Calculated properties

formula, symmetry, functional, result
Mo4S7Se, Pm, PBE+D3(BJ), a 5.477 Å; b 3.163 Å; c 12.17 Å; conventional unit cell angle β 90.01 deg
YLu3O3S3, "Pm, monoclinic", MACE-MPA-0 (machine-learned potential), volume 19 Å³ per atom